First-principles data

Q: What does DFT-HSE06 give for a (111) slab of FeGa₆Y₂ (slab thickness of about 15 Å, surface indexed in the ordered cell) (remark: doubtful)?
A: The E_vac − E_F is 4.3 eV.

Task: estimate the MACE-MPA-0 (machine-learned potential) result for InN₂Sc (space group P3m1).
Answer: elastic stiffness c44 54.48 GPa, ν_VRH 0.329, polycrystalline longitudinal sound velocity 5.843 km s⁻¹, transverse wave speed c_T in a polycrystalline solid 2.949 km s⁻¹ and θ_D from the mean sound velocity 398.2 K

Task: estimate the DFT-r2SCAN result for a Fe substitutional on W (next to 7 Ta and 7 W) in Ta₇W₅ (space group Cmmm) (sublattice concentration 1/10).
Answer: a 6.473 angstrom, cell parameter along the b axis 19.41 angstrom, lattice parameter c 3.210 angstrom, ⟨d⟩ from the doped site to its 14 NNs 2.949 angstrom and ΔV_atom/V_atom -1.207 %

Q: What does OFR2 give for Mo₃W₂ (space group I4/mmm)?
A: The DOS within ~0.2 eV of E_F is 0.534 states/eV per atom.

Task: estimate the r2SCAN+rVV10 result for a sheet of GeBiGaTe4 (space group C2/m) (2 layers).
Answer: conduction band minimum below the vacuum level 4.6 eV

Task: estimate the DFT-r2SCAN result for Cd substituting for Ti in LiNbO3-type ZnTiO3 (space group R3c) (1 in 8).
Answer: substitutional energy 9.9 eV

Q: What does DFT (LDA) give for the (100) surface of V6Mo (space group C2/m) (13.3 Å film)?
A: The E_vac − E_F is 4.3 eV.

Q: What does DFT-r2SCAN give for the (101) surface of Pd4Bi3 (space group I4/mmm) (3.5 Å film) (remark: doubtful)?
A: The E_vac − E_F is 4.5 eV.

Q: What does DFT-r2SCAN give for Pb₄Pd₇Sn₄ (space group Pm)?
A: The DOS within ~0.4 eV of E_F is 0.412 states/eV per atom and the ΔE_mix vs. P2/m Pd₇Sn₈ and P2/m Pd₇Pb₈ is 15.75 meV atom⁻¹.

Q: What does r2SCAN+SOC give for a neutral Cu vacancy defect (next to 9 Al and 3 Mo) in Al₈Cu₂MoW (space group P312) (periodic cell with 36 atoms)?
A: The DOS within ~0.4 eV of E_F is 0.542 states/eV per atom.

Q: What does DFT-PBEsol give for a neutral O self-interstitial in GaIrO₆Sr₂ (space group C2/m) (periodic cell with 30 atoms) (remark: doubtful: two programs disagree under PBEsol)?
A: The DOS within ~0.4 eV of E_F is 0.434 states/eV per atom, the cell spin magnetic moment is 1.762 μ_B and the highest spin magnetic moment among all atomic sites is 0.685 μ_B.

Q: What does DFT-PBEsol give for Cu₂KNaS₂ (space group Imm2)?
A: The ΔE_mix vs. P63/mmc KCuS and P63/mmc NaCuS is 18.52 meV atom⁻¹.

Q: What does v2-sregTM give for a (112̄0) slab of AsAuBi₂ (slab thickness of about 10 Å, surface indexed in the ordered cell) (remark: doubtful)?
A: The DOS within ~0.2 eV of E_F is 0.420 states/eV per atom.

Q: What does r2SCAN+rVV10 give for a (001)-oriented surface of Cu₄Ni₄Pd (space group I4/mmm) (d_slab = 7.1 Å) (remark: doubtful: it includes the strain energy of another functional's geometry)?
A: The surface energy per unit area is 2.3 J/m².

Q: What does DFT-r2SCAN give for Al₃Co₃Li₃NbTa₂ (space group Imm2) (remark: doubtful)?
A: The m_e* is 0.36 m_0.

Q: What does DFT-PBEsol give for a neutral Ni vacancy defect (site 4 of 4) in NiO₂Te (space group P1) (periodic cell with 32 atoms)?
A: The mean outward relaxation of the nearest neighbours around the defect is 0.070 angstrom and the maximum displacement of a host atom from its unrelaxed position is 0.887 angstrom.

Q: What does MACE-MPA-0 (machine-learned potential) give for Au₈CuTi (space group C2/m)?
A: The formation energy per atom is -0.1 eV per atom.

Q: What does DFT-PBEsol give for a (110)-oriented surface of BCaN₃Sr₂ (space group P4/mmm) (d_slab = 7.8 Å)?
A: The valence band maximum below the vacuum level is 2.8 eV.

Task: estimate the TM result for Fe₄Pd₂Pt₃ (space group C2/m).
Answer: DOS within ~0.2 eV of E_F 0.725 states/eV per atom, spin polarization near the Fermi level -61.50 % and highest spin magnetic moment among all atomic sites 3.075 μ_B

Q: What does vdW-DF give for In₂S₂Se₂Zn (space group Cmm2)?
A: The compression modulus is 36 GPa.

Q: What does vdW-DF-cx give for a (100)-oriented surface of cadmium telluride (space group P4₂/mnm) (d_slab = 11.9 Å) (remark: doubtful: it includes the strain energy of another functional's geometry)?
A: The surface energy per unit area is 0.3 J/m².

Q: What does DFT-HSE06 give for AuSnTm (space group F4̄3m)?
A: The magnetic moment is 0.6 μB per atom.

Task: estimate the DFT-HSE06 result for Se₈V₉ (space group P1).
Answer: calculated band gap 0.0 eV

Task: estimate the GAM result for Sc substituting for Ca in CaWO4 (space group I41/a) (1 in 8).
Answer: cell spin magnetic moment 1 μ_B and highest spin magnetic moment among all atomic sites 0.303 μ_B